DFT results

WIrO4 (010) (Cmmm), 6.7 Å film by PET-OMAD-S (machine-learned potential) → surface energy γ 1.07 J/m^2